Computed values

## ordered In0.5Al0.5N (P3m1), uniaxially strained by -1.6% along [1-100]
PET-MAD-S 1.6 (machine-learned potential) results
κ_l,avg (300 K): 97.78 W m⁻¹ K⁻¹
κ_L (⊥ c, 300 K): 108.3 W m⁻¹ K⁻¹
c-axis component of the lattice thermal conductivity tensor at 300 K: 76.73 W m⁻¹ K⁻¹
mean κ_lat of the monoisotopic crystal at T = 300 K: 99.00 W m⁻¹ K⁻¹

## ZnInPS (R3m)
PET-OMAD-S (machine-learned potential) results
remark: doubtful
κ_l,avg (300 K): 17.78 W m⁻¹ K⁻¹
κ_L (⊥ c, 300 K): 16.63 W m⁻¹ K⁻¹
c-axis component of the lattice thermal conductivity tensor at 300 K: 20.07 W m⁻¹ K⁻¹
mean κ_lat of the monoisotopic crystal at T = 300 K: 18.08 W m⁻¹ K⁻¹